First-principles data

the reaction Ir(EtCp)(cod)* + O* → Ir(cyclo[CCH2CH2CHCHCH2CH2CH])(EtCp)* + OH* on Ir(111) (cod: 1,5-cyclooctadiene) was studied in harmonic transition-state theory on rev-vdW-DF2 (remark: this method missed its lab check on barriers; an adsorbate's ring lies on the surface, and has nearly left its metal; a lower path, on which other bonds change too, may exist), where its log10 of the reverse reaction rate per site in s⁻¹ at unit coverages and 300 °C equals -13.9.

MoO(NH3)Cl4*-to-MoO(HCl)(NH2)Cl3* conversion on Mo/N-terminated beta-Mo2N(001) was studied in harmonic transition-state theory on rev-vdW-DF2 (remark: this method missed its lab check on barriers), where its log10(k_rev/s⁻¹) at 300 °C equals 10.6.

Within harmonic transition-state theory on optB88-vdW//rev-vdW-DF2, the reaction AlCpI* → AlI* + (Cp)* on Al-terminated NiAl(100) (remark: the same calculation in rev-vdW-DF2 missed its lab check on barriers; the barrier may be far too high, as the path may not begin at the reactant's lowest pose; further bonds break past the saddle) is found to have a log10 of the reverse reaction rate per site in s⁻¹ at unit coverages and 300 °C of 1.5.

the splitting of surface-bound HCN into surface-bound CN and H on the Al/Ir-terminated (110) face of IrAl already carrying 15.6 adsorbed aluminum atoms per square nanometer (1.02 nm² cell) was studied in harmonic transition-state theory on optB88-vdW//rev-vdW-DF2 (remark: the same calculation in rev-vdW-DF2 missed its lab check on clean surfaces' barriers; the surface itself rearranges), where its log10 of the reverse reaction rate per site in s⁻¹ at unit coverages and 300 °C equals 2.4.

the reaction Si2H6* → SiH3SiH2* + H* on Co/Si-terminated CoSi(100) precovered with 3.4 CH2CHCH2 per nm² (1.17 nm² cell) was studied in harmonic transition-state theory on r2SCAN+rVV10//rev-vdW-DF2 (remark: the same calculation in rev-vdW-DF2 missed its lab check on clean surfaces' barriers; the layer rearranges into a higher form than its reference, and a lower one may exist; the slab's lower magnetic state isn't used), where its log10 of the reverse reaction rate per site in s⁻¹ at unit coverages and 300 °C equals 12.8 and its log10 of the reactive uptake coefficient at 300 °C, excluding site blocking by the layer equals 0.0.

Within harmonic transition-state theory on r2SCAN+rVV10//rev-vdW-DF2, the step in which adsorbed MoCl4 and adsorbed SiCl3 react to give adsorbed MoCl3 and adsorbed SiCl4 on Si-terminated Mo5Si3(110) (remark: the same calculation in rev-vdW-DF2 missed its lab check on barriers; close to its periodic image, so may depend on the cell's size; the barrier may be far too high, as the path may not begin at the reactant's lowest pose; the path's real top is probably higher; only an estimate, as no saddle converged) is found to have a log10 of the reverse reaction rate per site in s⁻¹ at unit coverages and 300 °C of -4.6.

Within harmonic transition-state theory on optB88-vdW//rev-vdW-DF2, the elementary step SiH2Cl2* → SiHCl2* + H* on the Si termination of CoSi2(111) at 5.4 nm⁻² Co precoverage (1.12 nm² cell) (remark: the same calculation in rev-vdW-DF2 missed its lab check on clean surfaces' barriers) is found to have a log10 of the reverse reaction rate per site in s⁻¹ at unit coverages and 300 °C of 13.1 and a log10 of the fraction of gas-phase collisions with the surface that lead to reaction at 300 °C of 0.0.

Within harmonic transition-state theory on r2SCAN+rVV10//rev-vdW-DF2, SiH2Cl2(a) → SiH2Cl(a) + Cl(a) on Si-terminated t-WSi2(112) predosed to a coverage of 18.5 W atoms/nm² (1.24 nm² cell) (remark: the same calculation in rev-vdW-DF2 missed its lab check on clean surfaces' barriers; an adsorbed state may be short-lived; the layer is metastable; only an estimate, as no saddle converged; further bonds break past the saddle) is found to have a log10 of the reverse reaction rate per site in s⁻¹ at unit coverages and 300 °C of 1.5.

the reaction SiI3OCH3* → SiI2OCH3* + I* on Si-terminated NbSi2(10-12) precovered with 11.7 O per nm² (1.53 nm² cell) was studied in harmonic transition-state theory on r2SCAN+rVV10//rev-vdW-DF2 (remark: the same calculation in rev-vdW-DF2 missed its lab check on clean surfaces' barriers; the surface itself rearranges; the layer rearranges into a lower form than its reference; the layer rearranges into a higher form than its reference, and a lower one may exist; the layer has a lower arrangement that the search missed; may include a further rebuilding of the surface), where its log10 of the reverse reaction rate per site in s⁻¹ at unit coverages and 300 °C equals -7.5.

Within harmonic transition-state theory on r2SCAN+rVV10//rev-vdW-DF2, the step Ru(1,3-CHD)(CO)3* ⟶ Ru(CO)3* + 1,3-CHD* on the (0001) surface of Ru (chd: 1,3-cyclohexadiene) (remark: the same calculation in rev-vdW-DF2 missed its lab check on barriers; a ligand is bound by another atom than usual; only an estimate, as no saddle converged) is found to have a log10 of the reverse reaction rate per site in s⁻¹ at unit coverages and 300 °C of -6.5.

Within harmonic transition-state theory on RPBE//rev-vdW-DF2, Rh(cyclo-C(CH2)CHCHCHCH)* → Rh* + cyclo-C(CH2)CHCHCHCH* on Rh(100) is found to have a log10 of the reverse reaction rate per site in s⁻¹ at unit coverages and 300 °C of 5.1.

SiH4* + Cl* → SiH3* + HCl* on Si-terminated NiSi2(111) with a Cl precoverage of 9.5 per nm² (1.15 nm² cell) was studied in harmonic transition-state theory on RPBE//rev-vdW-DF2 (remark: the surface itself rearranges; the layer rearranges into a higher form than its reference, and a lower one may exist; the barrier may be too high, as the path starts above the reactants' lowest state), where its log10 of the reverse reaction rate per site in s⁻¹ at unit coverages and 300 °C equals -14.3.

the reaction Ti(CH3)Cp2* → Ti(CH3)(Cp)* + (Cp)* on Si/Ti-terminated C54-TiSi2(131) (axes a < b < c) was studied in harmonic transition-state theory on rev-vdW-DF2 (remark: this method missed its lab check on barriers), where its log10 of the reverse reaction rate per site in s⁻¹ at unit coverages and 300 °C equals -2.3.

the dissociation of Ta(NH)I4* into Ta(NH)I3* and I* on N-terminated ε-TaN(10-11) was studied in harmonic transition-state theory on optB88-vdW//rev-vdW-DF2 (remark: the same calculation in rev-vdW-DF2 missed its lab check on barriers; a pose with a barely broken bond is lower), where its log10 of the reverse reaction rate per site in s⁻¹ at unit coverages and 300 °C equals 8.3.

the reaction AlH(CH3)2* → AlH(CH3)* + CH3* on Al-terminated Al3Ta(110) precovered with 17.9 Ta per nm² (1.4 nm² cell) was studied in harmonic transition-state theory on rev-vdW-DF2 (remark: this method missed its lab check on clean surfaces' barriers; an adsorbed state may be short-lived; the barrier may be too high, as the path starts above the reactants' lowest state; further bonds break past the saddle), where its log10 of the reverse reaction rate per site in s⁻¹ at unit coverages and 300 °C equals 4.4.

the transfer of one hydrogen atom from Si3H8* to the surface, leaving SiH3SiH2SiH2*, on NiSi(111) (Ni/Si-terminated, 1.7 preadsorbed CH2CHCH2/nm²) (1.16 nm² cell) was studied in harmonic transition-state theory on RPBE//rev-vdW-DF2 (remark: the saddle has no imaginary mode on a rigid slab; the saddle is mainly another motion than the bond's breaking), where its log10 of the reverse reaction rate per site in s⁻¹ at unit coverages and 300 °C equals 1.4.